Simulation summary

| compound | symmetry | system | theory | remark | result |
|---|---|---|---|---|---|
| tetragonal SrN2 (strontium diazenide) | I4/mmm | - | r2SCAN meta-GGA | - | net moment 0.00 μB per atom |
| rhombohedral CaHf(BO3)2 | R-3 | - | r2SCAN meta-GGA | - | hole self-trapping energy 0.83 eV; depth of the self-trapped hole's level 2.24 eV; depth of the level of a hole self-trapped on O 2.24 eV |
| SiSBr2 | C2/c | Al on Si's site | the study of a defect (r²SCAN+rVV10, along one configuration coordinate) | relaxed again to a volume 11% smaller than its try's | width of the defect's emission band at half its height, at 300 K 0.54 eV; defect's Huang-Rhys factor 38.3 |
| ScW3B4 | Amm2 | (100) surface | r2SCAN meta-GGA | - | work function 2.77 eV |